Computed values

| crystal | symmetry | method | remark | result |
|---|---|---|---|---|
| K3O9Os2Y | #164 | r2SCAN | - | net spin moment 0.0 μ_B/atom |
| SrPt2Au4 | I4/mmm | r2SCAN | - | optical dielectric constant (real part, 633 nm) -4.1; ε″(633 nm) 18 |
| Cl6KPaTl | #163 | r2SCAN+rVV10 | - | electric field gradient (EFG) V_zz at chlorine nuclei 3.57 ×10²¹ V/m²; chlorine electric field gradient (EFG) asymmetry parameter 0.58; size of the Cl NMR quadrupolar coupling C_Q 7.04 MHz; frequency of the uppermost Cl NQR line 3.72 MHz |
| Pd12Sn3Ti | #123 | r2SCAN | - | unscreened intraband plasma energy 2.35 eV; minimum unscreened plasma energy over polarizations 2.03 eV; negative of the ratio of the real to the imaginary part of the permittivity at 633 nm 0.14; solar-weighted absorptance of an optically thick sample 36 %; T_vis of a 10 nm film 14 %; hyperbolic bandwidth 0.00 eV |
| Sc3Ti4 | #176 | r2SCAN | metallic, and in good metals electrons carry most of the heat | bulk modulus divided by modulus of rigidity 2.08; longitudinal wave velocity 5.67 km s⁻¹; transverse sound velocity 3.07 km s⁻¹; average sound velocity 3.42 km s⁻¹; θ_D 374 K; minimum lattice thermal conductivity 0.88 W/(m K) |
| Al3Pt | #11 | r2SCAN | - | ħω_p 5.30 eV; RMS Fermi velocity 8.68 ×10⁵ m/s; ρ_0λ product 16.0 ×10⁻¹⁶ Ω m²; lowest plasma frequency ω_p 4.53 eV; maximum Drude plasma frequency 5.81 eV; resistivity–mean free path product along the best axis 13.3 ×10⁻¹⁶ Ω m² |
| Bi4O11Ru2 | #2 | r2SCAN | - | average Bader charge of Bi 1.98 e; average Bader charge of Ru 2.14 e; average Bader charge of O -1.11 e |
| C11H16BNO4 | #4 | HSE06 | - | calculated E_g^dir 5.36 eV; calculated fundamental gap including spin–orbit effects 5.16 eV |
| Au4Ba2SbSn3 | #115 | r2SCAN | - | electric field gradient (EFG) V_zz at barium nuclei 1.91 ×10²¹ V/m²; barium electric field gradient (EFG) asymmetry parameter 0.62; size of the Ba NMR quadrupolar coupling C_Q 10.9 MHz; frequency of the uppermost Ba NQR line 5.79 MHz; electric field gradient (EFG) V_zz at antimony nuclei -16.0 ×10²¹ V/m²; antimony electric field gradient (EFG) asymmetry parameter 0.00 |
| HPRbSe3 | #12 | r2SCAN+rVV10 | - | heat of formation -0.5 eV atom⁻¹ |
| Mg3NiO4 | #221 | r2SCAN+U | - | separation of the two highest valence bands in the VBM spin channel 0.00 eV |
| CrP4O12 | P21 | r2SCAN+U | - | mean Bader atomic volume of chromium 6.8 Å3; mean Bader atomic volume of phosphorus 2.9 Å3; mean Bader atomic volume of oxygen 16.3 Å3 |
| Co2MgTi2 | #127 | r2SCAN | - | heat of formation -0.1 eV atom⁻¹ |
| Rb2MoSe2S | C2/m | r2SCAN+rVV10 shifted to the HSE06 gap | - | n_b(589 nm) 2.07; refractive index at 589 nm for light polarized at 22° to a 2.35; n at 589 nm along the indicatrix axis 58° from the crystallographic c axis 3.57 |
| RhSi2YZn | #119 | r2SCAN | - | product of resistivity and electron mean free path along the least favourable axis 19.5 ×10⁻¹⁶ Ω m² |
| Y4Ga2Sn5 | P2/m | r2SCAN | - | elastic constant C11 133 GPa; elastic constant C12 41.8 GPa; elastic constant C13 46.4 GPa; elastic constant C22 110 GPa; elastic constant C23 34.3 GPa; elastic constant C33 132 GPa |